Computed values

* Li2TaO3 (space group C2/m), Immm order: SevenNet-l3i5 (machine-learned potential) configurational energy (C2/m ordering taken as zero) -8.724 meV per atom